* K3Au5Pb [Imma]: DFT-r2SCAN elastic constant (C11) 66.4 GPa, elastic constant (C12) 27.5 GPa, elastic constant (C13) 37.6 GPa, elastic constant (C22) 71.1 GPa, elastic constant (C23) 39.3 GPa, elastic constant (C33) 56.9 GPa
* Ca3Al11 [Immm]: DFT-r2SCAN elastic constant (C44) 34.8 GPa, elastic constant (C55) 40.7 GPa, elastic constant (C66) 36.8 GPa
* V12MnGe3 [Pmmm]: DFT-r2SCAN elastic constant (C11) 318 GPa, elastic constant (C12) 110 GPa, elastic constant (C13) 110 GPa, elastic constant (C22) 337 GPa, elastic constant (C23) 98.8 GPa, elastic constant (C33) 323 GPa
* CaY3Ga2 [Pmc21]: DFT-r2SCAN elastic constant (C11) 100 GPa, elastic constant (C12) 43.7 GPa, elastic constant (C13) 33.8 GPa, elastic constant (C22) 84.0 GPa, elastic constant (C23) 33.9 GPa, elastic constant (C33) 60.0 GPa
* VNiPd [C2/m]: DFT-r2SCAN elastic constant (C44) 131 GPa, elastic constant (C55) 73.5 GPa, elastic constant (C66) 119 GPa, elastic constant (C15) 26.2 GPa, elastic constant (C25) -4.4 GPa, elastic constant (C35) -1.9 GPa
* K2PbRh2O6 [C2/m]: DFT-r2SCAN elastic constant (C11) 207 GPa, elastic constant (C12) 72.8 GPa, elastic constant (C13) 34.4 GPa, elastic constant (C22) 220 GPa, elastic constant (C23) 42.6 GPa, elastic constant (C33) 112 GPa
* Li2Sr8B20O36(B2O5)(OH)2 [P-1]: DFT-r2SCAN elastic constant (C11) 200 GPa, elastic constant (C12) 37.4 GPa, elastic constant (C13) 45.1 GPa, elastic constant (C22) 153 GPa, elastic constant (C23) 31.0 GPa, elastic constant (C33) 146 GPa
* bytízite (Cu3SbSe3): DFT-r2SCAN elastic constant (C44) 23.3 GPa, elastic constant (C55) 18.6 GPa, elastic constant (C66) 25.1 GPa